Relaxed structures from a DFT study of Ta on Zn's site in Zn2SnO4 (P4122)

They can include metastable forms and reference structures, such as a clean host or a free molecule. Learned potentials proposed many of the starting structures, and made any amorphous part.

A periodic cell (O64Sn16TaZn31, charge +2, net moment 1 μB), relaxed in DD-RSH-CAM:
112
Lattice="6.133 6.133 -8.6148 6.133 -6.133 -8.6148 -6.133 6.133 -8.6148" pbc="T T T"
O 6.008 4.596 -23.666
Zn 4.641 6.115 -23.621
O 4.537 3.211 -21.653
O 4.55 6.055 -21.584
Sn 3.069 4.684 -21.537
Zn 6.135 4.741 -21.541
O 7.719 3.212 -21.442
Zn 4.581 7.682 -20.432
O 2.956 4.536 -19.481
Sn 7.565 3.075 -19.397
O 6.225 4.566 -19.446
O 2.902 1.569 -19.282
O 6.209 1.584 -19.336
O 9.037 1.595 -19.277
O 2.923 7.734 -19.273
Zn 4.616 4.614 -18.3
O 7.689 0.066 -17.28
O 10.699 0.147 -17.267
O 1.575 2.864 -17.324
O 7.705 2.944 -17.335
O 1.58 6.221 -17.281
O 1.595 9.071 -17.328
O 1.564 0.146 -17.197
O 4.573 0.067 -17.183
Zn 6.131 1.391 -17.232
Sn 3.156 1.453 -17.236
Sn 9.105 1.453 -17.228
O 4.554 6.23 -17.176
Sn 3.069 7.585 -17.224
O 4.557 2.944 -17.128
Zn 7.647 4.614 -16.163
Zn 1.553 4.631 -16.121
Zn 1.552 10.655 -16.103
O -0.062 1.599 -15.242
O 3.225 1.595 -15.187
O 9.361 1.569 -15.182
O 3.201 7.728 -15.177
Zn 4.758 -0.002 -15.056
O 6.054 1.584 -15.127
Sn -1.507 3.1 -15.057
Sn 4.698 3.076 -15.066
Zn 4.736 6.143 -15.079
Zn -1.397 6.155 -15.08
O -0.091 7.728 -15.134
Sn -1.455 9.206 -15.089
O 3.203 -1.592 -14.967
O 9.329 -1.574 -14.978
O -0.113 4.533 -15.048
O 3.2 4.533 -14.975
O 6.038 4.567 -15.018
Zn 7.659 1.547 -13.965
Zn 1.64 1.552 -13.956
Zn 1.546 7.685 -14.005
O 4.54 -2.933 -13.018
O 4.556 -0.093 -12.961
O -1.602 3.19 -13.036
O 4.544 3.212 -13.021
O -1.583 6.035 -12.991
O 4.552 6.046 -12.961
Sn 3.067 -1.448 -12.921
Zn 6.129 -1.398 -12.921
O 1.578 -0.086 -12.888
O 7.714 -0.098 -12.858
Zn 0.001 4.735 -12.927
Sn 3.063 4.684 -12.928
Zn 6.128 4.741 -12.923
O 1.574 6.041 -12.888
O 7.732 -2.943 -12.812
O 1.59 3.199 -12.831
O 7.726 3.211 -12.81
Zn -1.528 7.68 -11.884
Zn 4.489 7.685 -11.894
Zn 4.584 1.552 -11.843
O 2.93 -1.599 -10.874
O 2.926 4.542 -10.882
O -3.2 4.559 -10.871
Sn 7.637 -3.034 -10.791
O 6.243 -1.6 -10.801
Zn 1.394 0.01 -10.77
Zn 7.527 0.021 -10.768
Sn 1.449 3.065 -10.773
Sn 7.585 3.073 -10.759
O 0.089 4.549 -10.838
O 6.254 4.596 -10.798
Zn 1.372 6.131 -10.793
O 0.089 1.583 -10.724
O 2.929 1.595 -10.672
O 6.221 1.594 -10.715
O 6.192 -4.535 -10.607
Zn 4.577 -1.503 -9.727
Zn 4.578 4.522 -9.746
Zn -1.526 4.557 -9.696
O 1.575 0.098 -8.672
O 1.591 2.931 -8.726
Ta 6.133 -4.718 -8.617
O 4.55 0.088 -8.567
Zn -0.001 1.406 -8.617
Zn 6.131 1.396 -8.617
Sn 3.061 1.452 -8.624
O 4.556 -3.27 -8.524
O -1.594 2.931 -8.509
O 4.535 2.938 -8.521
Zn 1.523 4.557 -7.538
O 3.206 1.6 -6.575
O -0.092 1.583 -6.51
Sn -1.452 3.065 -6.461
O 3.174 -1.597 -6.367
O -0.093 4.549 -6.396
Zn 1.549 1.549 -5.417
Sn 3.061 -1.449 -4.312
O 1.581 -0.078 -4.265
Zn 1.49 -0.018 -2.227
